DFT-r2SCAN run on Ir (Fm3̄m), under uniaxial compression along [110], all other stress components relaxed (remark: past the first instability in r2SCAN) finished: shortest Ir-Ir distance (among the unstrained crystal's neighbours, at the highest stress) = 2.24 Å, longest Ir-Ir distance (among the unstrained crystal's neighbours, at the highest stress) = 2.81 Å